{"compound": "AlGaCa3Ge2", "space_group": "Imm2, no. 44", "method": "DFT (r2SCAN)", "atomic volume [A^3/atom]": 24}
{"compound": "Am2PbO2", "space_group": "I4/mmm, no. 139", "method": "DFT (r2SCAN)", "atomic volume [A^3/atom]": 22}
{"compound": "Cu3AgK4F12", "space_group": "I4/mmm, no. 139", "method": "r2SCAN+U", "atomic volume [A^3/atom]": 14}
{"compound": "Al12V", "space_group": "Im-3, no. 204", "method": "DFT (r2SCAN)", "atomic volume [A^3/atom]": 16}